Computed values

Compound & Symmetry & Method & Calculated mBJ band gap [eV] \\
\hline
OsRuTe$_{4}$ & P2/m & mBJ & 0.72 \\
BiBrCaO$_{2}$ & I4mm & mBJ & 3.26 \\
AuCs$_{3}$Sn$_{4}$ & Pmmn & mBJ & 0.92 \\
KNaPtAs2 (potassium sodium platinum arsenide) & #14 & mBJ & 1.04 \\
rhombohedral BaBiO3 & R-3 & mBJ & 0.57 \\
half-Heusler RuSbTa & - & mBJ & 0.81 \\
Rb$_{5}$Sb$_{2}$Sc$_{3}$Se$_{10}$ & C2/m & mBJ & 1.82 \\
BaP$_{2}$Se$_{6}$Sr & P2$_{1}$ & mBJ & 2.85 \\